Computed values

Compound; Space group; Case; Functional; Remark; Transverse orbital magnetoresistance Δρ/ρ (averaged over three axes, with field times mean free path at 100 T nm) [%]; Transverse orbital magnetoresistance Δρ/ρ (averaged over three axes, with field times mean free path at 1000 T nm) [%]; Longitudinal orbital magnetoresistance Δρ/ρ (averaged over three axes, with field times mean free path at 100 T nm) [%]; Longitudinal orbital magnetoresistance Δρ/ρ (averaged over three axes, with field times mean free path at 1000 T nm) [%]
divanadium hydride (V2H); C2/m, No. 12; structure optimized with r2SCAN, axes chosen so that c > a > b; PBEsol + Boltzmann transport with a constant mean free path; "not checked against measurements; the lattice has imaginary phonons at 295 K in one or more functionals"; 0.66; 19; 0.35; 11
antiperovskite AlLa3N; -; at the r2SCAN equilibrium geometry; r2SCAN + Boltzmann transport with a constant mean free path; "not checked against measurements; without dispersion, so weakly bound layers or chains may lie too far apart"; 1.3; 26; 0.46; 4.9
orthorhombic NbSrO3; -; at the r2SCAN equilibrium geometry, lattice constants ordered a < c < b; HSE06 + Boltzmann transport with a constant mean free path; not checked against measurements; 0.46; 12; 0.21; 6.6
α-zirconium diantimonide; -; r2SCAN-optimized geometry with lattice parameters c < a < b; PBEsol + Boltzmann transport with a constant mean free path; not checked against measurements; 3.3; 90; 1.1; 16
GaNi2Lu6; Immm, No. 71; crystal structure from r²SCAN, cell edges a, b, c in order of increasing length; HSE06 + Boltzmann transport with a constant mean free path; not checked against measurements; 4.4; 110; 2.2; 34
SnAgY; P6_3mc, No. 186; at the r2SCAN equilibrium geometry; LAK + Boltzmann transport with a constant mean free path; not checked against measurements; 1.2; 84; 0.18; 6.3
HfLa3Sb5; P6_3/mcm, No. 193; at the r2SCAN equilibrium geometry; HSE06 + Boltzmann transport with a constant mean free path; "not checked against measurements; without dispersion, so weakly bound layers or chains may lie too far apart"; 1.7; 27; 1.1; 11
Al2SrSi2; P-3m1, No. 164; at the r2SCAN equilibrium geometry; r2SCAN + Boltzmann transport with a constant mean free path; not checked against measurements; 3.4; 150; 1.1; 16
NaAuGe; Imm2; r2SCAN structure, axes a < b < c; r2SCAN + Boltzmann transport with a constant mean free path; not checked against measurements; 0.70; 28; 0.44; 16
Ni3Lu2Si5; Ibam, No. 72; r2SCAN-optimized geometry with lattice parameters c < a < b; r2SCAN+SOC + Boltzmann transport with a constant mean free path; not checked against measurements; 4.4; 99; 2.0; 34
Al2YSi2; P-3m1, No. 164; at the r2SCAN equilibrium geometry; r2SCAN + Boltzmann transport with a constant mean free path; not checked against measurements; 0.73; 28; 0.63; 29
B2 AlSc; -; at the r2SCAN equilibrium geometry; PBEsol + Boltzmann transport with a constant mean free path; not checked against measurements; 0.30; 27; 0.008; 0.17
Nb7BaO9; P4/mmm, No. 123; at the r2SCAN equilibrium geometry; r2SCAN + Boltzmann transport with a constant mean free path; not checked against measurements; 2.0; 68; 0.94; 12
post-perovskite IrNaO3; -; at the r2SCAN equilibrium geometry, lattice constants ordered a < c < b; r2SCAN+SOC + Boltzmann transport with a constant mean free path; not checked against measurements; 0.54; 25; 0.34; 10
potarite (HgPd); -; at the r2SCAN equilibrium geometry; r2SCAN+SOC + Boltzmann transport with a constant mean free path; not checked against measurements; 0.42; 18; 0.096; 2.6
Pd3La7; P6_3mc, No. 186; at the r2SCAN equilibrium geometry; HSE06 + Boltzmann transport with a constant mean free path; not checked against measurements; 4.2; 120; 2.0; 38
PdNiAs; P-62m, No. 189; at the r2SCAN equilibrium geometry; r2SCAN+SOC + Boltzmann transport with a constant mean free path; not checked against measurements; 2.1; 48; 0.93; 18
RhZr2; I4/mcm, No. 140; at the r2SCAN equilibrium geometry; PBEsol + Boltzmann transport with a constant mean free path; "not checked against measurements; the lattice has imaginary phonons at 295 K in one or more functionals"; 2.4; 61; 1.2; 24
SnAuLa; P6_3mc, No. 186; at the r2SCAN equilibrium geometry; HSE06 + Boltzmann transport with a constant mean free path; "not checked against measurements; its Fermi surface is small, so slight doping could change this greatly"; 2.5; 120; 0.51; 9.5
PdNiTe; Pnma, No. 62; r²SCAN geometry, b < c < a setting; r2SCAN + Boltzmann transport with a constant mean free path; not checked against measurements; 2.5; 51; 1.8; 32
Ir3HfB4; P6_3/m, No. 176; at the r2SCAN equilibrium geometry; r2SCAN + Boltzmann transport with a constant mean free path; not checked against measurements; 0.74; 29; 0.44; 18
Ta6S; P-1, No. 2; at the r2SCAN equilibrium geometry, lattice constants ordered a < c < b; r2SCAN + Boltzmann transport with a constant mean free path; not checked against measurements; 4.1; 100; 2.4; 43
AlNb4C3; P6_3/mmc, No. 194; at the r2SCAN equilibrium geometry; LAK + Boltzmann transport with a constant mean free path; not checked against measurements; 1.7; 45; 0.81; 11
LiSrGe2; Pnma; r2SCAN structure, axes b < a < c; PBEsol + Boltzmann transport with a constant mean free path; not checked against measurements; 0.79; 37; 0.42; 13
Ga4YLi; P-6m2, No. 187; at the r2SCAN equilibrium geometry; PBEsol + Boltzmann transport with a constant mean free path; not checked against measurements; 2.5; 120; 0.33; 6.1
SnPdLu; P-62m, No. 189; at the r2SCAN equilibrium geometry; LAK + Boltzmann transport with a constant mean free path; not checked against measurements; 1.3; 34; 0.62; 14
InPd2Y2; P4/mbm, No. 127; at the r2SCAN equilibrium geometry; PBEsol + Boltzmann transport with a constant mean free path; not checked against measurements; 3.5; 77; 0.83; 11
mercury (Hg); Im-3m, No. 229; at the r2SCAN equilibrium geometry; LAK + Boltzmann transport with a constant mean free path; "not checked against measurements; the lattice has imaginary phonons at 295 K in one or more functionals"; 0.92; 45; 0.44; 16
Nb4N5; I4/m, No. 87; at the r2SCAN equilibrium geometry; r2SCAN + Boltzmann transport with a constant mean free path; not checked against measurements; 0.80; 28; 0.17; 4.8
InIrLi2; F-43m, No. 216; at the r2SCAN equilibrium geometry; PBEsol + Boltzmann transport with a constant mean free path; not checked against measurements; 0.55; 20; 0.24; 5.4
Sn2K; P6_3/mmc, No. 194; at the r2SCAN equilibrium geometry; r2SCAN+SOC + Boltzmann transport with a constant mean free path; not checked against measurements; 3.1; 60; 0.92; 13
Ni4CaB; P6/mmm, No. 191; at the r2SCAN equilibrium geometry; HSE06 + Boltzmann transport with a constant mean free path; not checked against measurements; 1.1; 40; 0.33; 8.5